Simulation summary

Formula & Space group & Case & Method & Remark & Minimum Hf–S distance at maximum stress among atoms that are neighbors in the unstrained crystal [Å] & Largest separation of initially neighbouring hafnium and sulfur atoms at the highest stress reached [Å] \\
\hline
HfS$_2$ (hafnium sulfide) & P$\bar{3}$m1 & 1T polytype, pulled in tension in the [2$\bar{1}$$\bar{1}$0] direction, other stresses relaxed & r2SCAN+rVV10 & past the first instability in r2SCAN+rVV10 & 2.46 & 2.75 \\